DFT results

| Formula | Symmetry | Case | Functional | Result |
|---|---|---|---|---|
| trigonal Li2PbMgP2O8 | No. 147 | using the Li2BaMgP2O8 cell parameters | PBE | mean distance to the nearest neighbour 1.755 Å; mean distance from the Pb site to its 12 nearest neighbours 2.882 Å |
| pyrochlore Hg2Nb2O7 | - | biaxially strained by +1% in the (001) plane, cell otherwise fixed | PBEsol | mean distance to the nearest neighbour 2.059 Å; shortest distance from Nb to its first shell of neighbours 1.975 Å; longest distance from Nb to its first shell of neighbours 1.984 Å |
| orthorhombic Sr2RhO2S2 | No. 44 | +1.5% [001] uniaxial strain, lateral dimensions fixed | PBE | mean distance to the nearest neighbour 2.306 Å; shortest distance from S to its first shell of neighbours 2.354 Å; longest distance from S to its first shell of neighbours 2.649 Å |
| tetragonal NaSr2LaTi4O12 | No. 111 | biaxially strained by +1.6% in the (001) plane, cell otherwise fixed | PBE | mean distance to the nearest neighbour 2.111 Å; shortest distance from La to its first shell of neighbours 2.562 Å; longest distance from La to its first shell of neighbours 2.934 Å |
| BiBr3 | - | 2D form | PBEsol | mean distance to the nearest neighbour 2.867 Å; height between the outermost atoms 3.332 Å; lattice constant a 7.209 Å; mean distance from the Br site to its 2 nearest neighbours 2.867 Å |
| CsCl-type RuAl | - | biaxially strained by +2.4% in the (001) plane, cell otherwise fixed | r2SCAN | mean distance to the nearest neighbour 2.624 Å; shortest distance from Ru to its first shell of neighbours 2.624 Å; longest distance from Ru to its first shell of neighbours 2.624 Å |
| monoclinic MgGeO3 | No. 12 | biaxially strained by +3% in the (001) plane, cell otherwise fixed | PBEsol | mean distance to the nearest neighbour 1.877 Å; shortest distance from Ge to its first shell of neighbours 1.757 Å; longest distance from Ge to its first shell of neighbours 1.757 Å |
| NaTl-type LiAl | - | biaxially strained by +1.5% in the (001) plane, cell otherwise fixed | PBEsol | mean distance to the nearest neighbour 2.764 Å; shortest distance from Li to its first shell of neighbours 2.764 Å; longest distance from Li to its first shell of neighbours 2.764 Å |
| BiSbSe3 | - | sheet, +1% biaxial strain in its plane | PBEsol | mean distance to the nearest neighbour 2.853 Å; height between the outermost atoms 6.844 Å; shortest distance from Sb to its first shell of neighbours 2.797 Å; longest distance from Sb to its first shell of neighbours 2.984 Å |
| CdCl2 | R-3m | +3% shear strain between [1-100] and [0001] | r2SCAN+D3(BJ) | mean distance to the nearest neighbour 2.637 Å; shortest distance from Cd to its first shell of neighbours 2.637 Å; longest distance from Cd to its first shell of neighbours 2.644 Å |
| monoclinic ZrSiO4 | No. 13 | using the ZrTiO4 cell parameters | PBEsol | mean distance to the nearest neighbour 1.859 Å; mean distance from the Si site to its 6 nearest neighbours 1.912 Å |
| orthorhombic ordered Si3.5Ge1.5C2 | No. 44 | biaxially strained by -3.6% in the (001) plane, cell otherwise fixed | PBEsol | mean distance to the nearest neighbour 1.961 Å; shortest distance from C to its first shell of neighbours 1.861 Å; longest distance from C to its first shell of neighbours 1.895 Å |